tetragonal CrGaTeO6 (P42nm) / r2SCAN+rVV10 / CB to CB+1 separation ΔE at the CBM k-point 0.92 eV / closest approach in energy of the top valence band to the next lower band around the VBM 0.16 eV / effective hole mass mh* along the direction of smallest mass 3.89 m0 / magnitude of the exchange splitting of the valence band edge 0.00 eV / energy separation to the next band at the valence band maximum 0.60 eV
tetragonal CdBa2Ge2O7 (P-421m) / r2SCAN+rVV10 / CB to CB+1 separation ΔE at the CBM k-point 2.30 eV / closest approach in energy of the top valence band to the next lower band around the VBM 0.00 eV / effective hole mass mh* along the direction of smallest mass 2.78 m0 / hole effective mass in the heaviest direction 5.98 m0 / magnitude of the exchange splitting of the valence band edge 0.00 eV / energy separation to the next band at the valence band maximum 0.19 eV